First-principles data

Formula	System	Method	Remark	Result
reduced-density amorphous InGaZnO4 (ρ = 4.75 g cm⁻³)	random atom, defect-free	LAK ΔSCF on r²SCAN geometries	not checked against measurements; a learned potential made the glass	mean Zn 2p core-level binding-energy shift over the 4 sites bonded to 3 O (relative to the Zn mean in the defect-free film) 0.54 eV; mean Zn 2p core-level binding-energy shift over the 12 sites bonded to 4 O (relative to the Zn mean in the defect-free film) -0.19 eV
low quartz (silica)	N interstitial (N_i), net spin 1 μB at charge 0 and 0 μB at charge -1	DFT (r2SCAN)	such barriers missed their lab check, and real ones can be far lower	classical e⁻ capture barrier (CCD curve crossing, q_initial = 0) 0.11 eV; Marcus electron-capture barrier, q = 0 0.02 eV; activation barrier for capture of a hole at charge -1, Marcus model 0.37 eV
gaseous PtMe3(OH)	name: hydroxotrimethylplatinum	PBE0-D3(BJ)//ωB97X-D3(BJ)	not checked against measurements	IE_v 8.60 eV; adiabatic ionization energy (AIE) including structural rearrangement of the cation 7.66 eV; EA_v 0.37 eV; adiabatic EA with the anion optimized to a complex of weakly interacting fragments 1.70 eV; vertical detachment energy of the anion (weakly bound fragments) 2.66 eV
Ru(0001)-p(2×2)-O (θ = 1/4, hcp sites)	F atom (bonded to B; one of 2 alike) of intact adsorbed BF3, coverage 0.99 per nm²	RPBE ΔSCF on r²SCAN+rVV10 geometries	its lab check passed, but had no case like this	fluorine 1s electron binding energy below the Fermi level after calibration against a single experimental peak 685.26 eV
Ti at the Σ19 (116)[1-10] symmetric tilt grain boundary in bcc Mo	1.63 solute atoms per nm²	RPBE	the same calculation in r2SCAN missed its lab check	solute segregation energy from its most stable site in bulk Mo to the most favourable segregation site (negative for exothermic segregation) -0.11 eV
wurtzite Al0.83Sc0.17N with 4.17% Y on the cation sublattice	stress-free, one quasi-random Al38Sc8Y2N48 cell	r²SCAN+rVV10	this method missed its lab check	kt^2 12.3 %
Si(100)-(2×1), with one OH and one H on each dimer, and every OH on the same side of the row	band of the Hf-N stretch of N bonded to two C and Hf (mixed with the rock of CH3 bonded to N; 3 modes per cell) at the reacting site after the step O-H* + Hf(NEtMe)4 → O-Hf(NEtMe)3* + HNEtMe, 1.2 nm² cell	r²SCAN+rVV10	not checked against measurements; this method's intensities are noisy on Si and Ge, and weak ones by twofold or more; the product may have lower forms	integrated IR absorption intensity per cell, polarised along the surface normal 2.6 km/mol
the reactant complex of the gas-phase reaction Mo(CO)5 + Si(OH)(NH2)3 → MoH(OSi(NH2)3)(CO)5	singlet; second reactant: a molecular model of a silanol on nitride; surface modeled: silicon nitride	PBE0-D3(BJ)//ωB97X-D3(BJ)	not checked against measurements	enthalpy relative to the separated reactants at 298 K -127.6 kJ/mol
OH-terminated m-ZrO2(-111) (4.5 bridging OH nm⁻²)	C atom (in C9H17N2Zr; bonded to H, 2 C and Zr; one of 5 alike) of the adsorbed product of the step O-H* + ZrCp(NMe2)3 → O-Zr(C5H5)(NMe2)2* + HNMe2, coverage 0.75 per nm²	r²SCAN on r²SCAN+rVV10 geometries	the product may have lower forms	C Bader charge (ground state) -0.15 e; Bader charge on C in the core-hole state, including the charge of the hole -1.29 e; Bader electrons gained by the adsorbate upon core-hole creation (overestimates the charge transfer) 0.19; initial-state C 1s CLS range over like atoms (max − min) 0.14 eV
P21/c ZrO2 co-doped with 12.5% Gd and 6.25% Ce on the cation sublattice, charge-compensated by vacancies on 3.12% of O sites	stress-free, one quasi-random Zr26Gd4Ce2O62 cell	hybrid DFT (HSE06)	not checked against measurements	shortest cell edge in the pseudocubic setting 5.231 angstrom; intermediate pseudocubic lattice constant 5.234 angstrom; length of the longest pseudocubic cell edge 5.398 angstrom
gaseous MoCpMe2	name: (cyclopentadienyl)dimethylmolybdenum	PBE0-D3(BJ)//ωB97X-D3(BJ)	not checked against measurements; a ground state's spin is unsure	IE_v 6.90 eV; ionization energy (adiabatic) 6.15 eV; EA_v 0.56 eV; AEA 0.66 eV; anion vertical electron detachment energy (VEDE) 0.71 eV
Br adsorbed on clean TiN(100), coverage 11.2 nm⁻²	removal of one surface atom as TiBr4(g), 0.71 nm² cell	rev-vdW-DF2//r²SCAN+rVV10	not checked against measurements; a rebuilt layer, which a real surface needn't reach; an upper bound	energy cost of removal at the easiest site found, with any ligands abstracted from the surface 0.35 eV
rutile germanium dioxide	Sn on the Ge site (SnGe), with the pure elements as reservoirs	r²SCAN with HSE06 band edges	not checked against measurements	defect formation energy at mid-gap 0.49 eV; equilibrium charge state for a mid-gap Fermi level 0.00 e
gas-phase reaction SnH3(tBu) → SnH4 + Me2C=CH2	-	transition-state theory on CCSD(T)//PBE0-D3(BJ)	not checked against measurements	log10 of the HPL rate constant k∞ in s⁻¹ at 200 °C -24.9; log10 of the HPL rate constant k∞ in s⁻¹ at 300 °C -18.2; log10 of the HPL rate constant k∞ in s⁻¹ at 400 °C -13.4
aluminum nitride	S on the N site (SN), charge +1, no free-carrier scattering, averaged over directions	r²SCAN + T-matrix and Boltzmann transport	this method missed its lab check on dopants that give free carriers; the defect's scattering is probably a little low	lattice heat conductivity for 1 × 10¹⁷ defects per cubic centimetre at 300 K 344 W/m·K; lattice thermal conductivity at 300 K for a defect concentration of 1 × 10¹⁸ cm⁻³ 339 W/m·K; 300 K lattice thermal conductivity at a defect density of 1E19 cm-3 305 W/m·K; phonon thermal conductivity at 300 K and a defect density of 1 × 10²⁰ cm⁻³ 196 W/m·K; kL (300 K, defect conc. 1e21 cm⁻³) 86.8 W/m·K
rock salt AlN with Sc on 12.5% of the cation sites	stress-free, one quasi-random Al42Sc6N48 cell	HSE06 on r²SCAN+rVV10 geometries	this method missed its lab check	calculated bandgap energy (counting any defect levels) 3.93 eV
amorphous In-Ga-Zn-O (In:Ga:Zn = 4:1:1)	O atom (bonded to 3 In and 1 Zn at 2.09 to 2.28 Å), defect-free, quenched sample 4	DFT (r2SCAN)	such values missed their lab check; a learned potential made the glass	¹⁷O NMR quadrupolar coupling parameter C_Q 1.45 MHz; ηQ 0.43
gaseous IrO2Cl⁺	doublet, cation of: chlorodioxoiridium	ωB97X-D3(BJ)	-	zero-point energy EZP 0.198 eV
reaction in which solvent water hydrolyzes the Ti–N bond of a Ti(OH)3-NHTi(OH)3 cluster mimicking an oxidized titanium nitride surface	3 further explicit waters, in pure water, hydrolysis	LC-ωPBE-D3(BJ)/SMD//B3LYP-D4	this method missed its lab check; the change with temperature is unreliable; the metal has fewer neighbors than in many solids, so may react far more easily than its film; the metal may hold too few waters; ωB97M-V's barriers on metals are below measured ones; forms with a further bridge, which can be much lower, were left out	decadic logarithm of the Eyring–Polanyi rate per bond in s⁻¹ at 80 °C in neat water 9.7; decadic logarithm of the Eyring–Polanyi rate per bond in s⁻¹ at 160 °C in neat water 9.0
an isolated pair of neutral Na and Xe atoms	lowest electronic state found, the interaction energy over the bare nuclei's repulsion	scalar-relativistic r²SCAN	not checked against measurements	screening function of the repulsive pair potential at 0.2 Å 0.245; screening function of the repulsive pair potential at 0.25 Å 0.189; screening function of the repulsive pair potential at 0.3 Å 0.151; screening function of the repulsive pair potential at 0.4 Å 0.0995; screening function of the repulsive pair potential at 0.45 Å 0.0810; screening function of the repulsive pair potential at 0.5 Å 0.0668
acetylacetone (enol) adsorbed on bare bixbyite In2O3(111)	coverage 0.56 per nm², reacted: split into C5H7O2 (on In) and H (on O), 1 O-H bond opened	r²SCAN+rVV10	other products may be lower	E_ads for reactive adsorption from the gas phase (negative if exothermic) -2.73 eV
Hf-doped wurtzite AlN with Hf on 18.8% of cation sites and charge-compensating vacancies on 6.25% of cation sites	stress-free, one quasi-random Al36Hf9N48 cell	hybrid DFT (HSE06)	the same calculation in r2SCAN+rVV10 missed its lab check	optical dielectric constant normal to the c-axis 4.62; ε∞,∥ 4.85
(100) surface of β-ZrF4 with one ZrF4 unit added	ligand transfer F* + Hhfac → hfac* + HF, which hands hfac to the added Zr atom (originally bonded to 6 F), 1.54 nm² cell	RPBE//r²SCAN+rVV10	r2SCAN+rVV10 missed its lab check on barriers; a lower path may exist; includes a rearrangement after desorption; the saddle may be that of another motion	effective activation energy Ea,eff (largest uphill climb from any state to a later one, desorption included) 1.09 eV
bare (001) face of TiSi2 in the C54 structure (Strukturbericht notation)	reaction MoO2Br2 → MoO2* + Br* + Br* (in which further bonds part too), 1.57 nm² cell, gas at 10 Pa	transition-state theory on r²SCAN+rVV10	this method missed its lab check on sticking probabilities; a lower path may exist; includes a rearrangement of the surface; its electronic state is in doubt; other bonds change too; the slab has a lower form	Arrhenius activation energy Ea with the adsorbed state as initial state, T = 250 °C 0.06 eV; log10 of the attempt frequency for reaction from the adsorbed state in s⁻¹ at 250 °C 13.3; log10 k_fwd (k_fwd in s⁻¹, adsorbed reactant) at 250 °C 12.8
the Si vacancy on Ru/Si-terminated CsCl-type RuSi(211)	ideal cut	RPBE + transition-state theory with r²SCAN vibrations	the same calculation in r2SCAN missed its lab check on pure metals' adatoms; this ideal face wouldn't be stable in equilibrium	log10 of the defect diffusion coefficient in cm²/s at 300 °C perpendicular to [01-1] -19.3; log10 of the surface-layer thickness–diffusivity product for mass transport (δD, cm^3 s^-1), 100 °C, across [01-1], at exact stoichiometry -61.2; log10 of the surface-layer thickness–diffusivity product for mass transport (δD, cm^3 s^-1), 300 °C, across [01-1], at exact stoichiometry -43.1; log10 of the surface-layer thickness–diffusivity product for mass transport (δD, cm^3 s^-1), 400 °C, across [01-1], at exact stoichiometry -38.1
conversion of surface-bound SiH3OC(CH3)(CHC(CH3)(O)) to surface-bound SiH2OC(CH3)(CHC(CH3)(O)) plus one H adatom on the silicon-terminated (011) face of MnP-type RhSi (b the shortest axis, c the longest)	-	rev-vdW-DF2	not checked against measurements; a lower, chelated state may have been missed	surface reaction energy ΔE, each adsorbate in its own cell -1.58 eV
Ni in place of one Cu atom 4.1 Å below the Cu(111) surface	-	BEEF-vdW on rescaled rev-vdW-DF2 geometries	the same calculation in rev-vdW-DF2 missed its lab check on pure metals	substitution energy relative to bulk Cu and ferromagnetic bulk Ni -0.06 eV
amorphous In-Ga-Zn-O (In:Ga:Zn = 2:1:1)	In atom (neighbours O at 2.12, 2.15, 2.23, 2.23, 2.24 and 2.33 Å; nearest metal Zn at 2.89 Å; 4.93 Å from the defect) at an O vacancy (charge +1; the missing O was bonded to 1 In, 1 Ga and 1 Zn; nearest metals Ga at 1.6 Å, In at 2.3 Å, Zn at 2.6 Å, Ga at 3.4 Å and Zn at 3.5 Å)	DFT (r2SCAN)	a learned potential made the glass; this form is never the stable one in HSE06	s-channel spin population in the atom's projector augmented-wave sphere 0.002 electrons; on-site p spin magnetisation within the PAW radius 0.001 electrons; on-site d spin population (PAW sphere) 0.001 electrons
adsorbed Ni(PF3)4 on NiAl(110) (mixed Al/Ni termination, Al precoverage 12.2 nm⁻²)	1.64 nm² cell	RPBE//rev-vdW-DF2	the same calculation in rev-vdW-DF2 missed its lab check on clean surfaces	energy of adsorption (negative = exothermic) 0.20 eV; change in adsorption energy relative to the clean surface (positive = weaker binding) 0.02 eV
β-silicon nitride	vanadium on the Si site, net spin 1 μB at charge 0 and 2 μB at charge -1	DFT (r2SCAN)	such values missed their lab check	Franck–Condon energy EFC in final charge state 0, from the ground-state geometry of initial charge state -1 0.72 eV; Huang–Rhys factor for lattice relaxation after the charge-state change -1 → 0, evaluated in charge state 0 9.7; ħΩ (charge 0, 0/-1 configuration coordinate) 64 meV; Franck–Condon energy EFC in final charge state -1, from the ground-state geometry of initial charge state 0 0.73 eV; Huang–Rhys factor for lattice relaxation after the charge-state change 0 → -1, evaluated in charge state -1 10; ħΩ (charge -1, 0/-1 configuration coordinate) 63 meV
the gas-phase reaction HfCl4 + SiH(OSiH3)3 → HfHCl3 + SiCl(OSiH3)3	second reactant: a molecular model of a hydride; surface modeled: silica	ωB97M-V//ωB97X-D3(BJ)	not checked against measurements; the saddle lies below the separated products; another of the model's groups binds in the highest saddle, which may lie too low	enthalpic barrier at 298 K from infinitely separated reactants along the singlet reaction path 52.9 kJ/mol
added Mg atom in a-Ta2O5	Fermi level at mid-gap	r²SCAN+rVV10 on r²SCAN geometries	not checked against measurements; a learned potential made the glass	preferred charge state 2 e